Compound & Case & Theory & Remark & Result \\
\hline
amorphous In-Ga-Zn-O (In:Ga:Zn = 2:1:2) & O atom (neighbours Zn at 1.92 Å (which has 4 O), Zn at 2.00 Å (4 O), In at 2.05 Å (6 O)), defect-free, quenched sample 7, 1 eV broadening, energy scale calibrated to ZnO's measured peak & r2SCAN with half a core hole & such values missed their lab check; a learned potential made the glass & onset of the O K-edge absorption (where the cross-section reaches 0.25 Mb) 530.84 eV; centroid of the O K-edge absorption (over 528 to 548 eV) 538.76 eV; peak energy of the O K-edge absorption (1st of 4 peaks) 532.5 eV; peak energy of the O K-edge absorption (2nd of 4 peaks) 535.4 eV; peak energy of the O K-edge absorption (3rd of 4 peaks) 539.4 eV; peak energy of the O K-edge absorption (4th of 4 peaks) 544.9 eV \\
amorphous In-Zn oxide (In:Zn = 5:1) & O atom (neighbours In at 2.12 Å (which has 5 O), In at 2.12 Å (6 O), In at 2.18 Å (6 O), Zn at 2.32 Å (5 O)), defect-free, quenched sample 7, 1 eV broadening, energy scale calibrated to ZnO's measured peak & LAK with a full core hole on r2SCAN geometries & such values missed their lab check; a learned potential made the glass & onset of the O K-edge absorption (where the cross-section reaches 0.25 Mb) 531.47 eV; centroid of the O K-edge absorption (over 528 to 548 eV) 538.22 eV; peak energy of the O K-edge absorption (1st of 4 peaks) 533.7 eV; peak energy of the O K-edge absorption (2nd of 4 peaks) 538.7 eV; peak energy of the O K-edge absorption (3rd of 4 peaks) 540.7 eV; peak energy of the O K-edge absorption (4th of 4 peaks) 545.5 eV \\
amorphous In-Ga-Zn-O (In:Ga:Zn = 2:1:3) & O atom (neighbours Ga at 1.82 Å (which has 4 O), Zn at 1.99 Å (4 O), Zn at 2.04 Å (5 O), Zn at 2.23 Å (5 O)), defect-free, quenched sample 5, 1 eV broadening, energy scale calibrated to ZnO's measured peak & r2SCAN with a full core hole & such values missed their lab check; a learned potential made the glass & onset of the O K-edge absorption (where the cross-section reaches 0.25 Mb) 532.48 eV; centroid of the O K-edge absorption (over 528 to 548 eV) 538.44 eV; peak energy of the O K-edge absorption (1st of 3 peaks) 535.0 eV; peak energy of the O K-edge absorption (2nd of 3 peaks) 537.2 eV; peak energy of the O K-edge absorption (3rd of 3 peaks) 544.9 eV \\
amorphous InGaZnO$_4$ cooled from the melt at 3 K/ps & mean spectrum of 64 random O atoms, defect-free, 1 eV broadening, energy scale calibrated to ZnO's measured peak & r2SCAN with half a core hole & such values missed their lab check; a learned potential made the glass & onset of the O K-edge absorption (where the cross-section reaches 0.25 Mb) 532.00 eV; centroid of the O K-edge absorption (over 528 to 548 eV) 538.85 eV; peak energy of the O K-edge absorption (1st of 2 peaks) 535.3 eV; peak energy of the O K-edge absorption (2nd of 2 peaks) 537.6 eV \\
amorphous Ga-Zn oxide (Ga:Zn = 2:1) & O atom (neighbours Ga at 1.97 Å (which has 4 O), Zn at 1.97 Å (4 O), Zn at 2.10 Å (4 O), Zn at 2.11 Å (4 O); 3.89 Å from the defect) at an O vacancy (charge 0; the missing O was bonded to 3 Ga; nearest metals Ga at 1.6 Å, Ga at 1.7 Å, Zn at 3.4 Å, Zn at 3.4 Å and Ga at 3.5 Å), 1 eV broadening, energy scale calibrated to ZnO's measured peak & r2SCAN with half a core hole & such values missed their lab check; a learned potential made the glass; includes a lasting rearrangement of the glass & onset of the O K-edge absorption (where the cross-section reaches 0.25 Mb) 532.43 eV; centroid of the O K-edge absorption (over 528 to 548 eV) 538.68 eV; peak energy of the O K-edge absorption (1st of 3 peaks) 534.8 eV; peak energy of the O K-edge absorption (2nd of 3 peaks) 539.6 eV; peak energy of the O K-edge absorption (3rd of 3 peaks) 545.3 eV \\
amorphous In-Ga-Zn-O (In:Ga:Zn = 1:3:2) & mean spectrum of 8 random O atoms, defect-free, quenched sample 6, 1 eV broadening, energy scale calibrated to ZnO's measured peak & r2SCAN with half a core hole & such values missed their lab check; a learned potential made the glass & onset of the O K-edge absorption (where the cross-section reaches 0.25 Mb) 532.44 eV; centroid of the O K-edge absorption (over 528 to 548 eV) 539.12 eV; peak energy of the O K-edge absorption (the only peak) 535.5 eV \\
amorphous In-Ga-Zn oxide (In:Ga:Zn = 2:1:1) & O atom (neighbours Ga at 1.90 Å (which has 4 O), In at 2.12 Å (5 O), In at 2.29 Å (6 O), In at 2.32 Å (5 O)), defect-free, quenched sample 5, 1 eV broadening, energy scale calibrated to ZnO's measured peak & r2SCAN with a full core hole & such values missed their lab check; a learned potential made the glass & onset of the O K-edge absorption (where the cross-section reaches 0.25 Mb) 532.23 eV; centroid of the O K-edge absorption (over 528 to 548 eV) 538.27 eV; peak energy of the O K-edge absorption (1st of 2 peaks) 533.7 eV; peak energy of the O K-edge absorption (2nd of 2 peaks) 538.6 eV \\
non-crystalline In-Ga oxide of metal composition In:Ga = 1:2 & O atom (neighbours Ga at 1.84 Å (which has 4 O), Ga at 2.17 Å (5 O), In at 2.19 Å (7 O), In at 2.34 Å (5 O)), defect-free, quenched sample 4, rearranged to a lower form, 1 eV broadening, energy scale calibrated to ZnO's measured peak & r2SCAN with a full core hole & such values missed their lab check; a learned potential made the glass & onset of the O K-edge absorption (where the cross-section reaches 0.25 Mb) 532.22 eV; centroid of the O K-edge absorption (over 528 to 548 eV) 538.41 eV; peak energy of the O K-edge absorption (1st of 2 peaks) 534.0 eV; peak energy of the O K-edge absorption (2nd of 2 peaks) 538.2 eV \\